CS₂ (space group P4₂/mnm, tetragonal) | optB86b-vdW | second-order elastic constant C33: 9.62 GPa | second-order elastic constant C44: 3.45 GPa | νH: 0.363
CaWO4 (space group I41/a) | DFT (PBEsol) | second-order elastic constant C33: 128.7 GPa | second-order elastic constant C44: 27.97 GPa | νH: 0.342 | polycrystalline longitudinal elastic wave velocity vl: 4.395 km s⁻¹ | polycrystalline transverse sound velocity: 2.151 km s⁻¹ | elastic Debye temperature θD: 307.2 K; vs experiment: C33 128 GPa (single crystal, 293 K), C44 34 GPa (single crystal, 293 K), Poisson's ratio 0.293 (tetragonal, 295 K, Hill average of measured adiabatic single-crystal elastic constants), longitudinal speed of sound 4.553 km/s (tetragonal, 295 K, Hill average of single-crystal elastic constants), transverse speed of sound 2.472 km/s (tetragonal, 293 K, Hill average of single-crystal elastic constants), Debye temperature 349.1 K (tetragonal, 293 K, from elastic constants, Hill average of single-crystal elastic constants)
Hf3Ga2 (space group P4/mbm), on the lattice of Hf3Si2 | r2SCAN meta-GGA | second-order elastic constant C33: 211.2 GPa | second-order elastic constant C44: 126.4 GPa | νH: 0.257 | polycrystalline longitudinal elastic wave velocity vl: 4.847 km s⁻¹ | polycrystalline transverse sound velocity: 2.774 km s⁻¹ | elastic Debye temperature θD: 350.5 K
ordered CsCaP₀.₅As₀.₅ (space group P4mm, tetragonal), on the lattice of Cs2Sr2PAs | DFT (PBEsol) | second-order elastic constant C33: 21.13 GPa | second-order elastic constant C44: 4.94 GPa | νH: 0.220 | polycrystalline longitudinal elastic wave velocity vl: 2.814 km s⁻¹ | polycrystalline transverse sound velocity: 1.686 km s⁻¹ | elastic Debye temperature θD: 164.2 K
Au₂GaSc₃ (space group P4/mmm, tetragonal) | DFT (PBEsol) | second-order elastic constant C33: 134.4 GPa | second-order elastic constant C44: 57.76 GPa | νH: 0.326 | polycrystalline longitudinal elastic wave velocity vl: 4.250 km s⁻¹ | polycrystalline transverse sound velocity: 2.157 km s⁻¹ | elastic Debye temperature θD: 271.2 K
NbSbVZr (space group I4/mmm, tetragonal) | DFT (PBEsol) | second-order elastic constant C33: 242.6 GPa | second-order elastic constant C44: 30.65 GPa | νH: 0.348 | polycrystalline longitudinal elastic wave velocity vl: 5.020 km s⁻¹ | polycrystalline transverse sound velocity: 2.421 km s⁻¹ | elastic Debye temperature θD: 307.6 K
CuSnSb2 (space group I-42d) | r2SCAN meta-GGA | second-order elastic constant C33: 64.45 GPa | second-order elastic constant C44: 11.78 GPa | νH: 0.418
FeLuSi (space group P4/nmm, tetragonal) | DFT (PBEsol) | second-order elastic constant C33: 165.3 GPa | second-order elastic constant C44: 53.53 GPa | νH: 0.262 | polycrystalline longitudinal elastic wave velocity vl: 4.822 km s⁻¹ | polycrystalline transverse sound velocity: 2.739 km s⁻¹ | elastic Debye temperature θD: 358.6 K
Ti4MoWNi2 (space group P4/mmm) | r2SCAN meta-GGA | second-order elastic constant C33: 285.4 GPa | second-order elastic constant C44: 52.27 GPa | νH: 0.357 | polycrystalline longitudinal elastic wave velocity vl: 5.478 km s⁻¹ | polycrystalline transverse sound velocity: 2.585 km s⁻¹ | elastic Debye temperature θD: 354.1 K
Ir₃NbV₂ (space group P4/mmm, tetragonal) | DFT (PBEsol) | second-order elastic constant C33: 449.8 GPa | second-order elastic constant C44: 159.1 GPa | νH: 0.309 | polycrystalline longitudinal elastic wave velocity vl: 5.551 km s⁻¹ | polycrystalline transverse sound velocity: 2.917 km s⁻¹ | elastic Debye temperature θD: 401.7 K
AsBr₂ClSr₃ (space group P4/mmm, tetragonal) | r2SCAN meta-GGA | second-order elastic constant C33: 78.76 GPa | second-order elastic constant C44: 14.70 GPa | νH: 0.234 | polycrystalline longitudinal elastic wave velocity vl: 4.083 km s⁻¹ | polycrystalline transverse sound velocity: 2.406 km s⁻¹ | elastic Debye temperature θD: 244.7 K
ordered Si₀.₅Ge₀.₅ (space group P-6m2, hexagonal) | optB88-vdW | second-order elastic constant C33: 173.6 GPa | second-order elastic constant C44: 43.38 GPa | νH: 0.193 | estimated Vickers hardness (empirical correlation): 8.237 GPa | polycrystalline longitudinal elastic wave velocity vl: 6.165 km s⁻¹ | polycrystalline transverse sound velocity: 3.803 km s⁻¹
Bi₂MgZn₂ (space group P-3m1, trigonal) | DFT (PBEsol) | second-order elastic constant C33: 70.94 GPa | second-order elastic constant C44: 3.81 GPa | νH: 0.427 | polycrystalline longitudinal elastic wave velocity vl: 2.649 km s⁻¹ | polycrystalline transverse sound velocity: 0.944 km s⁻¹ | elastic Debye temperature θD: 109.3 K
Mo₈V (space group I4/mmm, tetragonal) | r2SCAN meta-GGA | second-order elastic constant C33: 485.9 GPa | second-order elastic constant C44: 99.13 GPa | νH: 0.300 | polycrystalline longitudinal elastic wave velocity vl: 6.600 km s⁻¹ | polycrystalline transverse sound velocity: 3.529 km s⁻¹ | elastic Debye temperature θD: 472.2 K
NbAuGa (space group P-6m2), on the lattice of ZrAuGa | DFT (PBEsol) | second-order elastic constant C33: 106.5 GPa | second-order elastic constant C44: 56.82 GPa | νH: 0.303 | polycrystalline longitudinal elastic wave velocity vl: 3.964 km s⁻¹ | polycrystalline transverse sound velocity: 2.106 km s⁻¹ | elastic Debye temperature θD: 267.1 K
Y2Se3 (space group P-3m1) | DFT (PBEsol) | second-order elastic constant C33: 68.47 GPa | second-order elastic constant C44: 38.04 GPa | νH: 0.389 | polycrystalline longitudinal elastic wave velocity vl: 3.871 km s⁻¹ | polycrystalline transverse sound velocity: 1.648 km s⁻¹ | elastic Debye temperature θD: 187.7 K
AsY₂ (space group P4/nmm, tetragonal) | HSE06 hybrid DFT | second-order elastic constant C33: 183.5 GPa | second-order elastic constant C44: 48.26 GPa | νH: 0.215 | polycrystalline longitudinal elastic wave velocity vl: 4.969 km s⁻¹ | polycrystalline transverse sound velocity: 2.995 km s⁻¹ | elastic Debye temperature θD: 338.5 K
ordered Hf₀.₅Zr₀.₅Sb₀.₅P₀.₅ (space group P-6m2, hexagonal), on the lattice of HfZrAsP | DFT (PBEsol) | second-order elastic constant C33: 281.2 GPa | second-order elastic constant C44: 172.6 GPa | νH: 0.287 | polycrystalline longitudinal elastic wave velocity vl: 5.684 km s⁻¹ | polycrystalline transverse sound velocity: 3.107 km s⁻¹ | elastic Debye temperature θD: 389.5 K
Nb3Ni2 (space group P63/mmc) | HSE06 hybrid DFT | second-order elastic constant C33: 266.6 GPa | second-order elastic constant C44: 76.74 GPa | νH: 0.393 | polycrystalline longitudinal elastic wave velocity vl: 5.391 km s⁻¹ | polycrystalline transverse sound velocity: 2.268 km s⁻¹ | elastic Debye temperature θD: 301.6 K
Se₂Zr₃ (space group I4/mmm, tetragonal) | HSE06+D3(BJ) | second-order elastic constant C33: 111.4 GPa | second-order elastic constant C44: 70.37 GPa | νH: 0.232 | polycrystalline longitudinal elastic wave velocity vl: 5.253 km s⁻¹ | polycrystalline transverse sound velocity: 3.104 km s⁻¹ | elastic Debye temperature θD: 377.2 K
YScSb (space group P4/nmm) | DFT (PBEsol) | second-order elastic constant C33: 158.6 GPa | second-order elastic constant C44: 40.16 GPa | νH: 0.255 | polycrystalline longitudinal elastic wave velocity vl: 4.876 km s⁻¹ | polycrystalline transverse sound velocity: 2.797 km s⁻¹ | elastic Debye temperature θD: 317.3 K
Li₃Sc₄Zn (space group P4/mmm, tetragonal) | DFT (PBEsol) | second-order elastic constant C33: 51.06 GPa | second-order elastic constant C44: 33.48 GPa | νH: 0.283 | polycrystalline longitudinal elastic wave velocity vl: 5.146 km s⁻¹ | polycrystalline transverse sound velocity: 2.832 km s⁻¹ | elastic Debye temperature θD: 347.1 K
MoRh6Ga (space group P4/mmm) | HSE06 hybrid DFT | second-order elastic constant C33: 442.7 GPa | second-order elastic constant C44: 198.5 GPa | νH: 0.271 | polycrystalline longitudinal elastic wave velocity vl: 6.332 km s⁻¹ | polycrystalline transverse sound velocity: 3.551 km s⁻¹ | elastic Debye temperature θD: 491.9 K
Sc4ZrLi5 (space group P4/mmm) | r2SCAN meta-GGA | second-order elastic constant C33: 53.55 GPa | second-order elastic constant C44: 29.87 GPa | νH: 0.281 | polycrystalline longitudinal elastic wave velocity vl: 5.274 km s⁻¹ | polycrystalline transverse sound velocity: 2.909 km s⁻¹ | elastic Debye temperature θD: 351.0 K